Computed values

Task: estimate the PBEsol result for cubic SnSc3B (Pm-3m, No. 221).
Answer: resistivity ρ at 300 K 53.7 micro-ohm cm